Computed values

## nitrided SiO2 film on the polar 4H-SiC surfaces, C atom (bonded to 1 H at 1.11 Å and 3 Si at 1.86 to 1.90 Å; bonded to the added H; 1.1 Å into the 4H-SiC from the interface at the C face (000-1) of 4H-SiC) at interstitial H (charge 0; spin moment 1 μB; 2.1 Å into the 4H-SiC from the interface at the C face (000-1) of 4H-SiC) in a stack
PBEsol ΔSCF on HSE06 geometries results
remark: atoms' shifts narrowly missed their lab check; one small model of the interface; the mean of any spin-split line
change in the same atom's C 1s binding energy on introducing the defect: -2.05 eV

## CoCl2(10-14) with one added CoCl2 unit, ligand transfer Cl* + HCOOH → HCOO* + HCl, which hands HCOO to the added Co atom (originally bonded to 4 Cl), 1.49 nm² cell
transition-state theory on RPBE//r²SCAN+rVV10 results
remark: r2SCAN+rVV10 missed its lab check on barriers; a lower path may exist; the products lie above the transition state; the saddle may be that of another motion; this method's largest rise lies between other states
log10 of the reaction rate per free site (s⁻¹) from the gas at 1 Torr and 250 °C: -2.4
log10 of the reaction rate per free site (s⁻¹) from the gas at 1 Torr and 350 °C: -1.8
log10(k/s⁻¹) from the adsorbed state at 150 °C: 2.4
log10(k/s⁻¹) from the adsorbed state at 250 °C: 4.6
log10(k/s⁻¹) from the adsorbed state at 350 °C: 6.0

## alpha-Al2O3 (R-3c), Na on Al's site, charge +1, spin 3/2, about C3 symmetry, nucleus: Al with 6 O at 1.85 to 1.97 Å, 2.92 Å from the atom with the most spin, mean of 3 alike
r²SCAN on HSE06 geometries results
remark: the ground state is unsure; the isotropic part lacks core polarization
²⁷Al isotropic hyperfine coupling constant: -2.55 MHz
²⁷Al anisotropic hyperfine constant b (A∥ = a + 2b): 0.24 MHz

## elementary step CH3(ads) → CH2(ads) + H(ads) on CoAl(110) terminated by both Al and Co, at CH3 precoverage of 7.7 nm⁻², 0.91 nm² cell
r²SCAN+rVV10//rev-vdW-DF2 results
remark: the same calculation in rev-vdW-DF2 missed its lab check on clean surfaces' barriers; the energy of spin polarization is rev-vdW-DF2's; the program warned about an electronic state; the slab's lower magnetic state isn't used
forward barrier Ea,fwd, referenced to the adsorbed reactant: 0.36 eV

## the reaction CH2CHCH2O* → CH2CHCHO* + H* on Ni(111)
rev-vdW-DF2 results
remark: not checked against measurements
reaction energy relative to isolated adsorbed species, without coadsorbate interactions: -0.44 eV

## a-GaZnO (Ga:Zn = 5:1), Ga atom (bonded to 4 O; 2.46 Å from the defect) at an O vacancy with two H 2.7 and 4.2 Å away (charge +2; as one H on metal and a hydroxyl; the missing O was bonded to 3 Ga; the metals nearest to the vacant site are Ga at 2.0 Å, Ga at 2.1 Å, Ga at 2.4 Å, Ga at 2.8 Å and Ga at 3.4 Å)
LAK on r²SCAN geometries results
remark: such values missed their lab check; a learned potential made the glass; the sign means little, as η is near 1
gallium-71 quadrupolar coupling C_Q: -17.1 MHz

## monolayer MoS2 capped with amorphous Al2O3, S atom (bonded to 3 Mo at 2.36 to 2.37 Å; 3.2 Å from the defect's centre; 1.4 Å into the monolayer MoS2 from the other interface) at an S vacancy (charge -2; spin moment 2 μB; 1.6 Å into the monolayer MoS2 from the interface) in a stack
PBEsol ΔSCF on HSE06+D3(BJ) geometries results
remark: atoms' shifts narrowly missed their lab check; one small model of the interface; the mean of any spin-split line
chemical shift of the S 2p line relative to its mean in defect-free monolayer MoS2: -0.94 eV

## diffusion of the pair of substitutional Ag and a vacancy on Si sites along the (211) twin boundary in C11b WSi2
r2SCAN results
remark: not checked against measurements; may be too low, as the bulk's cell is small
defect segregation energy with respect to bulk WSi2 (negative = bound): -2.89 eV

## Mg-doped Ge (Fd-3m, 6.8×10²⁰ cm⁻³, 1.56 at.% substitutional Mg), periodic array of neutral dopants, at the undoped r2SCAN lattice, no spin-orbit coupling, conduction band edge taken at L
LAK on r²SCAN geometries results
remark: not checked against measurements; the band is ill-defined at some k-points; the Fermi level is uncertain
distance of EF below the VB edge: 0.388 eV
distance of the Fermi level below the bottom of the conduction band: 0.992 eV

## anatase titanium dioxide, nearest-neighbor Al_Ti–F_O pair, charge +1, spin 1/2, about C1 symmetry, nucleus: Ti with 6 O at 1.84 to 2.07 Å, 2.07 Å from the atom with the most spin
DD-PBE0 on HSE06 geometries results
remark: a lower, rearranged state exists
isotropic HFCC of titanium-47: 3.05 MHz
dipolar hyperfine constant T for ⁴⁷Ti (A∥ = a_iso + 2T): -0.21 MHz
CQ(⁴⁷Ti): 18.3 MHz
Voronoi spin population of the atom: -0.024 electrons

## aqueous conversion of [Fe(C3H3O4)(H2O)5]⁺ (octahedral, quintet, ligand bound by 1 carboxyl O, protonated at carboxyl O) to [Fe(C3H3O4)(H2O)4]⁺ (octahedral, quintet, ligand bound by 2 carboxyl O, protonated at carboxyl O), balanced by liquid water; ligand, in any protonation state: malonate
PBE0-D3(BJ)/SMD//B3LYP-D4 with no outer waters results
remark: not checked against measurements
standard ΔG at 25 °C: -3.9 kJ mol⁻¹

## the transition state of the gas-phase protolysis WHCp2I + HI → WCp2I2 + H2, singlet path
ωB97X-D3(BJ) results
magnitude of the imaginary vibrational frequency: 506 1/cm
r_W–H (extra reactant–reactant bond): 2.56 angstrom
W-H Mayer bond order (extra bond between the reactants): 0.16
Σq_Hirshfeld (atoms of reactant 1): 0.53 e

## clean (111) surface of platinum, F atom (bonded to C; one of 6 alike) of intact adsorbed hexafluoroacetylacetone (enol), coverage 0.94 per nm²
PBEsol ΔSCF on r²SCAN+rVV10 geometries results
remark: not checked against measurements
core-level F 1s binding-energy shift (relative to F bonded to C in gaseous Hhfac, a mean over 6 such atoms, after adding the adsorbate-free surface's work function): -1.86 eV

## amorphous Ga-Zn oxide (Ga:Zn = 2:1), Zn atom (bonded to 4 O; 4.00 Å from the defect) at interstitial H (charge -1; as a hydroxyl; nearest metals Ga at 2.5 Å, Ga at 2.7 Å, Ga at 3.1 Å, Ga at 3.3 Å and Ga at 3.3 Å)
HSE06 on r²SCAN geometries results
remark: such values missed their lab check; a learned potential made the glass; metals trap two of the electrons; includes a lasting rearrangement of the glass
⁶⁷Zn quadrupolar coupling constant C_Q: -18.0 MHz

## SiO2(101) (α-cristobalite, 4.9 single silanols/nm²), band of the O-H stretch of OH bonded to Si (one mode per cell) at the reacting site after the step O-HfCl3* + iPrOH → O-HfCl2(OiPr)* + HCl (earlier: HfCl4 binds at O-H and loses Cl as HCl), 1.6 nm² cell
rev-vdW-DF2 results
remark: such values missed their lab check in r2SCAN+rVV10; the product may have lower forms
ω_harm: 3652 1/cm

## HfSi(210) surface reaction SiBrN(CH3)2* → SiN(CH3)2* + Br* (Si-terminated slab, cell edges b < c < a)
harmonic transition-state theory on optB88-vdW//rev-vdW-DF2 results
remark: the same calculation in rev-vdW-DF2 missed its lab check on barriers
lg(k_fwd/s⁻¹) at 200 °C: 12.5
lg(k_fwd/s⁻¹) at 300 °C: 12.6
lg(k_fwd/s⁻¹) at 400 °C: 12.6
log10(k_rev/s⁻¹) at 300 °C, per site at unit coverages: 9.6